Computed values

Q: What does PBE+D3(BJ) give for a freestanding sheet of MoWSe2Te2 [Pmn21, no. 31] (layer number N = 1)?
A: The enthalpy of formation is -0.23 eV/atom.

Task: estimate the SevenNet-0+D3(BJ) (machine-learned potential) result for CaF2 [Pnma, no. 62].
Answer: enthalpy of formation -3.95 eV/atom
In the lab, CaF2 (fluorite, Fm-3m) shows a formation enthalpy of -1215 kJ/mol (298 K).

Task: estimate the PET-OMat-S (machine-learned potential) result for a sheet of WTe2 [Pmn21] (1 layer) (remark: doubtful: it includes the strain energy of another functional's geometry).
Answer: enthalpy of formation -0.09 eV/atom

Q: What does WC give for B-Ta2O5 (remark: doubtful: it includes the strain energy of another functional's geometry)?
A: The enthalpy of formation is -3.06 eV/atom.
In experiments on Ta2O5 (β, orthorhombic), the formation enthalpy is -2047.3 kJ/mol.

Q: What does DFT (r2SCAN) give for a freestanding sheet of NiTe [R-3m, no. 166] (layer number N = 1) (remark: doubtful: it includes the strain energy of another functional's geometry)?
A: The enthalpy of formation is -0.14 eV/atom.

Task: estimate the DFT (r2SCAN) result for Al2In2As3Sb [Pmm2, no. 25].
Answer: enthalpy of formation -0.41 eV/atom

Q: What does DFT (PBEsol) give for Al2GaIn2P5 [R3m, no. 160]?
A: The enthalpy of formation is -0.37 eV/atom.

Q: What does rev-vdW-DF2 give for Pb2SSe [R-3m] (remark: doubtful: it includes the strain energy of another functional's geometry)?
A: The enthalpy of formation is -0.63 eV/atom.